{"compound": "Zn4PtSeTe4", "space_group": "P4mm", "method": "PW91", "remark": "doubtful", "electronic DOS in a window of about ±0.2 eV centered on the Fermi energy [states/eV per atom]": 0.369}
{"compound": "Li2Ag3In3", "space_group": "Cm", "system": "+3% biaxial strain in the (001) plane, other dimensions held", "method": "PBE", "remark": "doubtful: the k-mesh, or the interpolation on it, may be too coarse", "electronic DOS in a window of about ±0.2 eV centered on the Fermi energy [states/eV per atom]": 0.325}
{"compound": "HfNbCrN3", "space_group": "P3m1", "method": "PBEsol", "electronic DOS in a window of about ±0.2 eV centered on the Fermi energy [states/eV per atom]": 0.358, "DOS spin polarization near EF [%]": -6.91, "maximum spin magnetic moment on a single atom [Bohr magnetons]": 1.896}
{"compound": "Bi2RuScO6", "space_group": "R3", "method": "PBEsol", "electronic DOS in a window of about ±0.2 eV centered on the Fermi energy [states/eV per atom]": 0.424, "DOS spin polarization near EF [%]": -90.89, "maximum spin magnetic moment on a single atom [Bohr magnetons]": 0.742}
{"compound": "beta-CoGa", "system": "constrained to the CoAl lattice", "method": "revPBE", "electronic DOS in a window of about ±0.2 eV centered on the Fermi energy [states/eV per atom]": 0.600, "Fermi velocity averaged over the Fermi surface [10⁵ m/s]": 2.549, "maximum spin magnetic moment on a single atom [Bohr magnetons]": 0.000}
{"compound": "CoPtGeSi", "space_group": "Pm", "method": "r²SCAN", "electronic DOS in a window of about ±0.2 eV centered on the Fermi energy [states/eV per atom]": 0.176}
{"compound": "CuInO2", "space_group": "P3m1", "system": "-2.25% (0001) biaxial strain", "method": "r²SCAN", "electronic DOS in a window of about ±0.2 eV centered on the Fermi energy [states/eV per atom]": 0.433, "Fermi velocity averaged over the Fermi surface [10⁵ m/s]": 1.879}
{"compound": "TiNbAlC", "space_group": "P-6m2", "method": "WC", "electronic DOS in a window of about ±0.2 eV centered on the Fermi energy [states/eV per atom]": 0.340}
{"compound": "CoCu2", "space_group": "I4/mmm", "method": "PBEsol", "electronic DOS in a window of about ±0.2 eV centered on the Fermi energy [states/eV per atom]": 0.838, "Fermi velocity averaged over the Fermi surface [10⁵ m/s]": 3.531, "DOS spin polarization near EF [%]": -63.58, "maximum spin magnetic moment on a single atom [Bohr magnetons]": 1.665, "Drude plasma energy ħω_p averaged over directions [eV]": 6.602, "ħω_p,ab [eV]": 6.677}
{"compound": "AgTe2Se", "space_group": "I4/mmm", "method": "LDA", "remark": "doubtful", "electronic DOS in a window of about ±0.2 eV centered on the Fermi energy [states/eV per atom]": 0.501}
{"compound": "marcasite-type CuSe2", "system": "-1.6% (001) biaxial strain", "method": "PBEsol", "electronic DOS in a window of about ±0.2 eV centered on the Fermi energy [states/eV per atom]": 0.487, "total energy per atom referenced to zero strain [meV atom⁻¹]": 3.896, "average of the two in-plane principal stresses (tension taken as positive) [GPa]": -2.160}
{"compound": "TiSe2", "space_group": "P-3m1", "system": "constrained to the SnSe2 lattice", "method": "PBE+D3(BJ)", "remark": "doubtful", "electronic DOS in a window of about ±0.2 eV centered on the Fermi energy [states/eV per atom]": 0.303}